| Compound | Symmetry | Case | Method | Result |
|---|---|---|---|---|
| InCrFBrCl | No. 47 | SL with (m, n) = (1, 1) | PBEsol+DMFT | largest lasting moment of a d shell in the paramagnet 3.912 μB; largest instantaneous moment of a d shell 3.948 μB |
| Cd2In2BiSbSe2 | No. 6 | SL with (m, n) = (1, 1) | MVS | mean electron effective mass 0.09 m_e |